formula, symmetry, system, theory, surface energy [J/m2]
Fe2Co, Fmmm, "(100) surface, 7.0 Å film", SevenNet-0 (machine-learned potential), 2.07